* tetragonal Al1 In2 N4 Y1 (P-42m): PET-OMat-S (machine-learned potential) formation enthalpy -0.65 eV per atom
* PdRh3 (P4/mmm): PBEsol basal-plane ρ_e-ph at 300 K 7.403 μΩ·cm, phonon contribution to the c-axis resistivity at 300 K 8.867 μΩ·cm, λ_e-ph 0.348, electronic mean free path ℓ at 300 K 6.499 nm
* monoclinic Br4 Ga1 Mo1 O1 (C2), same cell size and shape as MoGaOCl4: HSE06 largest local magnetic moment (spin contribution) 0.500 Bohr magnetons
* Ba2IrZnN (P4/mmm), +1% uniaxial strain along [110]: HISS wavenumber of the lowest-lying optical phonon at the Brillouin zone centre (negative if imaginary) 30.80 cm-1
* delafossite CuAlO2 (R-3m), under biaxial strain of +3% in the (10-10) plane, other dimensions fixed: rigid-ion Morse (force field) strain-induced change in total energy 28.37 meV per atom, mean biaxial stress (tension positive) 13.91 GPa
* monoclinic O7 Sb2 Zn2 (C2/m): r2SCAN V/N 14.2 A^3/atom
* rhombohedral F3 O3 Rb3 W1 (R3), shear strain of +4.5% between the [1-100] and [11-20] directions: r2SCAN (remark: without LO-TO splitting) highest optical phonon frequency at Γ 919 cm-1
* In4Sb3P (Cm), on the lattice of In4As3P: r2SCAN (remark: without LO-TO splitting) highest optical phonon frequency at Γ 360 cm-1